a-Al2O3 with a surface OH coverage of 7.2 per nm², reaction O-H* + MoO2Cl2 → O-MoO2Cl* + HCl at a full inhibitor layer of 1,2,4-triazole (bound by triazole + OH* → C2H2N3* + H2O; 2.7 per nm²), less one molecule per cell,, supercell area of 1.11 nm² | optB88-vdW//r2SCAN+rVV10 (remark: not checked against measurements; one patch of a glass that a learned potential made; the slab has a lower form) | saddle-point energy relative to the isolated reactants: -0.80 eV | activation barrier from the adsorbed state: 0.67 eV | reaction energy including product desorption, relative to the separated reactants: -0.78 eV
bare ruthenium(0001), reaction [C2H5O]* + Ru(PhEt)(Et-chd) → [C2H5O]Ru(PhEt)* + Et-chd (Ru(PhEt)(Et-chd) = (1-ethyl-1,4-cyclohexadiene)(ethylbenzene)ruthenium) at a full inhibitor layer of ethanol (bound by EtOH → C2H5O* + ½ H2; 5.7 per nm²), less one molecule per cell,, supercell area of 1.57 nm² | optB88-vdW//r2SCAN+rVV10 (remark: not checked against measurements; from a constrained structure, not a true saddle; the true top may be higher) | saddle-point energy relative to the isolated reactants: 2.16 eV | activation barrier from the adsorbed state: 3.03 eV
a-HfO2 with a surface OH coverage of 6.7 per nm², reaction O-H* + HfCp2Me2 → O-Hf(C5H5)Me2* + CpH (HfCp2Me2 = bis(cyclopentadienyl)dimethylhafnium) at a full inhibitor layer of acetylacetone (enol) (bound by Hacac + OH* → C5H7O2* + H2O; 3.3 per nm²), supercell area of 1.19 nm² | r2SCAN+rVV10 (remark: not checked against measurements; from a constrained structure, not a true saddle; one patch of a glass that a learned potential made) | saddle-point energy relative to the isolated reactants: 3.54 eV | activation barrier from the adsorbed state: 4.18 eV | change in transition-state energy due to the inhibitor (inhibited − uninhibited, most favorable site on each): 3.57 eV
amorphous Si3N4 with 4.3×10¹⁴ cm⁻² NH2 and 4.3×10¹⁴ cm⁻² NH, reaction N-H* + HfCp(NMe2)3 → N-Hf(C5H5)(NMe2)2* + HNMe2 (HfCp(NMe2)3 = (cyclopentadienyl)tris(dimethylamido)hafnium) at a full inhibitor layer of CF3COOH (bound by CF3COOH + NH2* → C2O2F3* + NH3; 3.4 per nm²), supercell area of 1.16 nm² | optB88-vdW//r2SCAN+rVV10 (remark: not checked against measurements; from a constrained structure, not a true saddle; its edge-sharing tetrahedra may be unusually reactive; one patch of a glass that a learned potential made; the slab has a lower form) | saddle-point energy relative to the isolated reactants: 1.62 eV | activation barrier from the adsorbed state: 2.67 eV | change in transition-state energy due to the inhibitor (inhibited − uninhibited, most favorable site on each): 2.23 eV
a-SiO2 with a surface OH coverage of 4.1 per nm², reaction OH* + imidazole → N2C3H3* + H2O, supercell area of 1.45 nm² | HSE06-D3(BJ)//r2SCAN+rVV10 (remark: r2SCAN+rVV10 missed its lab check on barriers; one patch of a glass that a learned potential made; the reference surface relaxed to a lower form; the slab has a lower form) | saddle-point energy relative to the isolated reactants: 0.85 eV
TiN(111) capped by 1 ML O in the next-layer N positions, with one in three O bearing H, reaction [C5H13O2Si]* + Ru(tmm)(CO)3 → [C5H13O2Si]Ru(tmm)(CO)2* + CO (Ru(tmm)(CO)3 = tricarbonyl(trimethylenemethane)ruthenium) at a full inhibitor layer of trimethoxy(propyl)silane (bound by Si(nPr)(OMe)3 + H* → SiC5H13O2* + CH4O; 1.8 per nm²), less one molecule per cell,, supercell area of 1.62 nm² | rev-vdW-DF2//r2SCAN+rVV10 (remark: not checked against measurements) | saddle-point energy relative to the isolated reactants: 1.21 eV | activation barrier from the adsorbed state: 1.89 eV | energy of the adsorbed products relative to the separated reactants: 0.94 eV | reaction energy including product desorption, relative to the separated reactants: 1.19 eV
bare tungsten(110), reaction HfCp2Cl2 → Hf(C5H5)2Cl* + Cl* (HfCp2Cl2 = dichlorobis(cyclopentadienyl)hafnium) at a full inhibitor layer of aniline (bound by aniline → C6H6N* + ½ H2; 2.0 per nm²), less one molecule per cell,, supercell area of 1.48 nm² | rev-vdW-DF2//r2SCAN+rVV10 (remark: not checked against measurements) | saddle-point energy relative to the isolated reactants: -1.15 eV | activation barrier from the adsorbed state: 0.24 eV | energy of the adsorbed products relative to the separated reactants: -1.66 eV
bare Cu(111), reaction SiH3(NiPr2) → SiH2(NiPr2)* + H* (SiH3(NiPr2) = (diisopropylamino)silane) at a full inhibitor layer of butanethiol (bound by BuSH → C4H9S* + ½ H2; 6.1 per nm²), 1.48 nm² cell | optB88-vdW//r2SCAN+rVV10 (remark: not checked against measurements; a surface atom is drawn up, over an unknown barrier; from a constrained structure, not a true saddle) | saddle-point energy relative to the isolated reactants: 2.67 eV | activation barrier from the adsorbed state: 3.21 eV
bare Mo(110), reaction SiH3(NiPr2) → SiH3* + NiPr2* (SiH3(NiPr2) = (diisopropylamino)silane) at a full inhibitor layer of butanethiol (bound by BuSH → C4H9S* + ½ H2; 5.9 per nm²), 1.54 nm² cell | optB88-vdW//r2SCAN+rVV10 (remark: not checked against measurements; a structure isn't fully relaxed; from a constrained structure, not a true saddle; the inhibitors move aside, over an unknown barrier) | saddle-point energy relative to the isolated reactants: 5.78 eV | activation barrier from the adsorbed state: 6.35 eV | change in transition-state energy due to the inhibitor (inhibited − uninhibited, most favorable site on each): 8.00 eV